Calculated properties

1. Sc₈BaAs₅Se₅ (P2/m, no. 10): r²SCAN ρ_calc 4.69 g/cm³, E_compound − E_competing phases 27 meV/atom, cohesive energy 5.04 eV per atom, electronic density of states at the Fermi level N(E_F) 0.13 per eV per atom
2. Hg₂Ti₆C₅ (P6₃/mmc, no. 194): r2SCAN+rVV10 ρ_calc 7.65 g/cm³, E_compound − E_competing phases 11 meV/atom, cohesive energy 6.18 eV per atom, electronic density of states at the Fermi level N(E_F) 0.32 per eV per atom
3. AlMn₄B₄ (Immm, no. 71): r²SCAN ρ_calc 5.85 g/cm³, E_compound − E_competing phases 35 meV/atom, cohesive energy 4.98 eV per atom, electronic density of states at the Fermi level N(E_F) 0.41 per eV per atom
4. ZrHfMgLi₂N₄ (P3m1, no. 156): r²SCAN ρ_calc 5.98 g/cm³, E_compound − E_competing phases 87 meV/atom, cohesive energy 5.40 eV per atom
5. CuTiSi (Pnma, no. 62): r²SCAN ρ_calc 5.68 g/cm³, E_compound − E_competing phases -39 meV/atom, cohesive energy 4.99 eV per atom, electronic density of states at the Fermi level N(E_F) 0.56 per eV per atom
6. FeZrSi (Pnma, no. 62): r²SCAN ρ_calc 6.30 g/cm³, E_compound − E_competing phases -37 meV/atom, cohesive energy 5.71 eV per atom, electronic density of states at the Fermi level N(E_F) 0.25 per eV per atom
7. AlGa₂InTe₄ (P3m1, no. 156): r2SCAN+rVV10 ρ_calc 5.15 g/cm³, E_compound − E_competing phases 18 meV/atom, cohesive energy 3.23 eV per atom
8. Ga₃FeO₆ (P2₁/m, no. 11): r2SCAN+U ρ_calc 5.60 g/cm³, E_compound − E_competing phases 10 meV/atom
9. scandium(II) oxide (Fm3̄m, no. 225): r²SCAN ρ_calc 4.62 g/cm³, E_compound − E_competing phases 99 meV/atom, cohesive energy 6.54 eV per atom, electronic density of states at the Fermi level N(E_F) 0.45 per eV per atom
10. VBi₃O₇ (P1̄, no. 2): r²SCAN ρ_calc 7.63 g/cm³, E_compound − E_competing phases -18 meV/atom, cohesive energy 4.62 eV per atom
11. Cd4ZnBe3S8 (C2): r2SCAN+rVV10 ρ_calc 4.23 g/cm³, E_compound − E_competing phases 30 meV/atom, cohesive energy 3.65 eV per atom
12. PtRhGe₄ (P4/mmm, no. 123): r²SCAN ρ_calc 9.32 g/cm³, E_compound − E_competing phases 84 meV/atom, cohesive energy 4.74 eV per atom, electronic density of states at the Fermi level N(E_F) 0.23 per eV per atom